Simulation summary

Q: What does vdW-DF3-opt2 give for In₄Al₂NSbAs₄ [Pm, no. 6] (+1.5% uniaxial strain along [100])?
A: The strain energy is 1.255 meV/atom and the longitudinal stress in uniaxial tension (+) or compression (−) is 1.083 GPa.

Task: estimate the r2SCAN+D3(BJ) result for moissanite-6H (carborundum) (+3% biaxial strain in the (11-20) plane).
Answer: strain energy 32.17 meV/atom and average of the two in-plane principal stresses (tension taken as positive) 16.04 GPa

Task: estimate the GGA-PBEsol result for Zn₂HgSe₂Te [Cm, no. 8] (+2.25% shear strain between [100] and [010]).
Answer: strain energy 0.802 meV/atom and shear stress 0.465 GPa

Task: estimate the GFN1-xTB (tight binding) result for alpha-titanium [P6₃/mmc, no. 194] (+3% shear strain between [11-20] and [1-100]).
Answer: strain energy 3.191 meV/atom and shear stress 1.856 GPa

Task: estimate the rVV10 result for Sb₄O₂S₂TeSe [Cm, no. 8] (+1% uniaxial strain along [010]).
Answer: strain energy 0.624 meV/atom and longitudinal stress in uniaxial tension (+) or compression (−) 0.805 GPa

Task: estimate the MEAM (force field) result for isoferroplatinum (FePt₃) (+1.6% biaxial strain in the (001) plane) (remark: not the ground state).
Answer: strain energy 4.673 meV/atom and average of the two in-plane principal stresses (tension taken as positive) 3.126 GPa

Q: What does SCAN+rVV10 give for Sc₃InN₄ [Pmmm, no. 47] (+1.2% biaxial strain in the (010) plane)?
A: The strain energy is 3.931 meV/atom and the average of the two in-plane principal stresses (tension taken as positive) is 5.026 GPa.

Task: estimate the r2SCAN+D3(BJ) result for gallium monosulfide [R3̄m, no. 166] (-1.5% uniaxial strain along [0001]).
Answer: strain energy 0.947 meV/atom and longitudinal stress in uniaxial tension (+) or compression (−) -0.713 GPa